Calculated properties

compound & symmetry & system & method & remark & result \\
\hline
(100) La5Ir2Zn5 surface & C2/m, no. 12 & 5.7 Å thin film & HSE12s & doubtful: it includes the strain energy of another functional's geometry & E_surf 0.89 J m-2 \\
Mn3Fe2Co2 & R-3m, no. 166 & - & hybrid DFT (HSE06) & - & theoretical bandgap energy 0.00 eV \\
SrAu2P & I-4m2, no. 119 & - & BEEF-vdW & - & bulk modulus B0 61 GPa \\
MgY2Se3 & I4/mmm & - & DFT-PBEsol & - & lowest zone-center optical phonon frequency (negative if imaginary) 60.03 1/cm \\
(101) Fe5Al4Si surface & P4/mmm, no. 123 & 8.3 Å thin film & DFT (r2SCAN) & doubtful: the run may have ended in a false, metastable or unconverged electronic or spin state & density of states N(E) averaged over approximately EF ± 0.2 eV 0.596 states/eV per atom; spin polarization near the Fermi level -17.23 % \\
Co3Ni & Pm-3m & (111) surface, 8.0 Å film & DFT-PBEsol & - & average nearest-neighbor distance ⟨dNN⟩ 2.395 Å; vertical distance between the film's topmost and bottommost nuclei 5.976 Å; minimum interatomic distance 2.384 Å \\
A15 V3Ge & - & Sb substituting for Ge, on 1 of 8 sublattice sites & DFT-PBEsol & - & energy of substitution 0.59 eV \\
Cu3NiAl4 & P4/mmm, no. 123 & - & hybrid DFT (HSE06) & - & theoretical bandgap energy 0.00 eV \\